r2SCAN with the gap of HSE06, with independent particles gives Al3 Ga2 I9 S1 (P1, No. 1) a film's extinction coefficient k at 193 nm of 1.14 and a film's refractive index n at 193 nm of 2.22. r2SCAN with the gap of HSE06, with independent particles gives AlTiTaO6 (P42nm) a film's extinction coefficient k at 193 nm of 0.88 and a film's refractive index n at 193 nm of 2.33. r2SCAN, with independent particles predicts that MnB (Cmcm) has a film's extinction coefficient k at 193 nm of 1.98, a film's refractive index n at 193 nm of 1.88 and a thickness for an optical density of 3 at 193 nm of 54 nm. r2SCAN, with independent particles gives Ca1 Mn1 Sb3 (Pbcm, No. 57) a film's extinction coefficient k at 193 nm of 2.06, a film's refractive index n at 193 nm of 1.14 and a thickness for an optical density of 3 at 193 nm of 54 nm. r2SCAN with the gap of HSE06, with independent particles gives Ba1 Ge1 Mg3 N4 (Cm, No. 8) a film's extinction coefficient k at 193 nm of 1.21 and a film's refractive index n at 193 nm of 2.36. r2SCAN with the gap of HSE06, with independent particles gives CaGdTiNbO7 (Imma) a film's extinction coefficient k at 193 nm of 1.16 and a film's refractive index n at 193 nm of 1.79. r2SCAN, with independent particles predicts that BaIrAl4Si2 (P4/mmm) has a film's extinction coefficient k at 193 nm of 2.19, a film's refractive index n at 193 nm of 1.24 and a thickness for an optical density of 3 at 193 nm of 51 nm. r2SCAN with the gap of HSE06, with independent particles gives RuBe3 (Pmma) a film's extinction coefficient k at 193 nm of 2.06, a film's refractive index n at 193 nm of 1.88 and a thickness for an optical density of 3 at 193 nm of 52 nm. r2SCAN+rVV10 with the gap of HSE06, with independent particles predicts that Ag2Cu4Ta2TeSe7 (Cm) has a film's extinction coefficient k at 193 nm of 1.29. r2SCAN, with independent particles predicts that Ga1 Pd5 Se1 (P4/mmm, No. 123) has a film's extinction coefficient k at 193 nm of 1.51 and a film's refractive index n at 193 nm of 1.73. r2SCAN+rVV10, with independent particles predicts that Al1 Os2 Ta1 (Fm-3m, No. 225) has a film's extinction coefficient k at 193 nm of 2.77, a film's refractive index n at 193 nm of 1.85 and a thickness for an optical density of 3 at 193 nm of 38 nm. r2SCAN, with independent particles gives Cu3 Si2 (R-3m, No. 166) a film's extinction coefficient k at 193 nm of 2.38, a film's refractive index n at 193 nm of 1.27 and a thickness for an optical density of 3 at 193 nm of 46 nm. r2SCAN with the gap of HSE06, with independent particles predicts that Ba6 Ca1 Ge4 N12 Sr3 (P1, No. 1) has a film's extinction coefficient k at 193 nm of 1.20 and a film's refractive index n at 193 nm of 2.23. r2SCAN, with independent particles predicts that cubic ReO3 has a film's extinction coefficient k at 193 nm of 0.59 and a film's refractive index n at 193 nm of 1.24. r2SCAN, with independent particles predicts that HfTa4As5 (R3m) has a film's extinction coefficient k at 193 nm of 2.54, a film's refractive index n at 193 nm of 2.25 and a thickness for an optical density of 3 at 193 nm of 41 nm. r2SCAN with the gap of HSE06, with independent particles gives Ba1 La1 N1 O5 Ti2 (Pmc21, No. 26) a film's extinction coefficient k at 193 nm of 1.27 and a film's refractive index n at 193 nm of 2.04. r2SCAN, with independent particles gives C2 Hf3 Mg1 N2 (R-3m, No. 166) a film's extinction coefficient k at 193 nm of 1.34 and a film's refractive index n at 193 nm of 2.46. r2SCAN, with independent particles predicts that Ge1 Pt2 Te1 (Pmc21, No. 26) has a film's extinction coefficient k at 193 nm of 2.03, a film's refractive index n at 193 nm of 1.62 and a thickness for an optical density of 3 at 193 nm of 53 nm. r2SCAN, with independent particles gives Ca1 O6 Sb1 Sr2 (P21/c, No. 14) a film's extinction coefficient k at 193 nm of 0.40 and a film's refractive index n at 193 nm of 2.17. r2SCAN, with independent particles gives B2 Fe2 W1 (P4/mbm, No. 127) a film's extinction coefficient k at 193 nm of 2.13, a film's refractive index n at 193 nm of 2.03 and a thickness for an optical density of 3 at 193 nm of 49 nm. r2SCAN+U with the gap of HSE06, with independent particles gives Cu5 O10 Ta3 (C2/m, No. 12) a film's extinction coefficient k at 193 nm of 1.35 and a film's refractive index n at 193 nm of 1.93. r2SCAN with the gap of HSE06, with independent particles predicts that Br4 Ca3 Sn1 Te2 (R3m, No. 160) has a film's extinction coefficient k at 193 nm of 0.86 and a film's refractive index n at 193 nm of 1.65. r2SCAN+rVV10, with independent particles predicts that In2 Rh1 Ru1 (Fm-3m, No. 225) has a film's extinction coefficient k at 193 nm of 1.76, a film's refractive index n at 193 nm of 2.53 and a thickness for an optical density of 3 at 193 nm of 58 nm. r2SCAN+rVV10, with independent particles gives Hg3 In6 P7 Se2 (Imm2, No. 44) a film's extinction coefficient k at 193 nm of 2.29, a film's refractive index n at 193 nm of 1.61 and a thickness for an optical density of 3 at 193 nm of 47 nm.